First-principles data

With rMS-RPBEl, we obtain for Sr substituting for La (next to 3 S and 3 Se) in La8AsSe4S3 in R-3m (1 in 16) a substitution energy E_sub of 0.20 eV.

Calculations on S-site Se (Se_S) (site 2 of 3) in monoclinic Sc5GeS5 in C2/m (substitution level 1/20) with DFT (LDA) (remark: doubtful: it includes the strain energy of another functional's geometry) yield a substitution energy E_sub of 0.76 eV.